Simulation summary

PdCuAu4 (space group C2/m) was studied in DFT-r2SCAN, where its unscreened plasma frequency equals 7.08 eV, its root-mean-square Fermi velocity equals 10.7 ×10⁵ m/s, its electrical resistivity times electron MFP equals 10.9 ×10⁻¹⁶ Ω m², its plasma frequency along the direction where it is lowest equals 6.68 eV, its plasma frequency along the direction where it is highest equals 7.36 eV and its electrical resistivity times electron mean free path (ρ·λ) for transport along the best axis equals 10.5 ×10⁻¹⁶ Ω m².

Within DFT-r2SCAN, LaNiCuP2 (space group I-4m2) is found to have an unscreened plasma frequency of 4.21 eV, a root-mean-square Fermi velocity of 4.78 ×10⁵ m/s, an electrical resistivity times electron MFP of 14.0 ×10⁻¹⁶ Ω m², a plasma frequency along the direction where it is lowest of 3.96 eV, a plasma frequency along the direction where it is highest of 4.33 eV and an electrical resistivity times electron mean free path (ρ·λ) for transport along the best axis of 13.3 ×10⁻¹⁶ Ω m².

Within r2SCAN+rVV10, Y3AuS (space group Pnma) is found to have an unscreened plasma frequency of 1.88 eV, a root-mean-square Fermi velocity of 2.84 ×10⁵ m/s, an electrical resistivity times electron MFP of 41.7 ×10⁻¹⁶ Ω m², a plasma frequency along the direction where it is lowest of 0.86 eV, a plasma frequency along the direction where it is highest of 2.86 eV and an electrical resistivity times electron mean free path (ρ·λ) for transport along the best axis of 18.5 ×10⁻¹⁶ Ω m².

Au3BiSb (space group P-1) was studied in DFT-r2SCAN, where its unscreened plasma frequency equals 5.06 eV, its root-mean-square Fermi velocity equals 7.49 ×10⁵ m/s, its electrical resistivity times electron MFP equals 15.4 ×10⁻¹⁶ Ω m², its plasma frequency along the direction where it is lowest equals 4.77 eV, its plasma frequency along the direction where it is highest equals 5.51 eV and its electrical resistivity times electron mean free path (ρ·λ) for transport along the best axis equals 13.7 ×10⁻¹⁶ Ω m².